trigonal Co₂AlGe₂ (space group P3m1) | r²SCAN+rVV10 | smallest zone-centre mode Grüneisen parameter γi (ω > 50 cm⁻¹) 1.26 | Grüneisen parameter γ of the highest Γ-point mode 1.85 | pressure coefficient of the highest-frequency Raman mode 3.98 cm⁻¹ per GPa | dω/dP of the highest-frequency Γ-point mode 3.98 cm⁻¹ per GPa | frequency of the highest optical mode at q = 0 neglecting LO–TO splitting 377 cm⁻¹ | bulk modulus from hydrostatic compression 175 GPa